DFT results

Bi2Ge2Se5 (P-3m1) was studied in vdW-DF-cx, where its cell volume per atom equals 25.4 Å^3/atom.
The (101) surface of Hf2Co (I4/mcm) was studied in r2SCAN meta-GGA, where its surface formation energy equals 2.08 J/m².
Within r2SCAN meta-GGA, Sc4C3 (I-43d) is found to have a cell volume per atom of 13.3 Å^3/atom.
Within HSE06 hybrid DFT, PbAl2Sb2O7 (R32) is found to have a theoretical smallest valence-to-conduction band separation at the same k-point of 4.61 eV.
CdTe was studied in HSEsol, where its theoretical band gap Eg equals 1.51 eV. As measured, CdTe (F-43m) has a band gap of 1.56 eV (zincblende, 300 K).
Cs2NaSb (Fm-3m) was studied in r²SCAN+rVV10, where its net magnetization equals 0.00 Bohr magnetons per atom.
Within r2SCAN meta-GGA, the (10-1) surface of Sr2SiS4 (P21/m) is found to have an E_vac − E_VBM of 4.74 eV.
Within r2SCAN meta-GGA, FeCoGe2 (P2_1) is found to have a bulk modulus of 143 GPa.
TbCuGe (P6_3mc) was studied in DFT (PBEsol), where its cell volume per atom equals 18.4 Å^3/atom.
The (201) surface plane of infinite-layer CaCuO2 was studied in r2SCAN meta-GGA, where its surface formation energy equals 1.27 J/m².
Within r2SCAN meta-GGA, Zr4FeRh (I422) is found to have a shear modulus μ of 15 GPa and a Young's modulus E of 42 GPa.
La2ZnPdO6 (P2_1/c) was studied in HSE06 hybrid DFT, where its theoretical band gap Eg equals 2.94 eV.